DFT results

- MgV2O6 in C2/m, H substituting for O (2-fold site), 1 in 36: PBEsol (remark: doubtful: this method may have relaxed the cell to another structure than the given one) energy of substitution 3.82 eV
- TaW3S7Se in Pm, P substituting for S (site 5 of 7), 1 in 28: rVV10 energy of substitution 1.93 eV
- MnFeZrSi2 in I-4m2, Ti substituting for Zr, 1 in 5: PBEsol energy of substitution 1.05 eV
- fergusonite LuO4Ta in C2/c, Sb dopant on a Lu site, on 1 of 4 sublattice sites: r2SCAN+D3(BJ) energy of substitution 7.56 eV